crystal & space group & case & theory & remark & C$_Q$(¹⁴N) [MHz] \\
\hline
ZnGaInO$_4$ & P2/m & vacancy-nitrogen pair (V$_\text{In}$–N$_\text{O}$), Ga and Zn ordered in rows, charge -1, spin 1/2, on the In site with 6 O at a mean 2.19 Å and the O site with 1 Ga and 3 In at a mean 2.15 Å, about C1 symmetry, nucleus: N with 1 O at 1.35 Å, 1 Ga at 2.00 Å and 1 In at 2.23 Å, part of the defect and with the most spin & DD-PBE0 on HSE06 geometries & this charge is never the stable one; the sign means little, as η is near 1 & -4.72 \\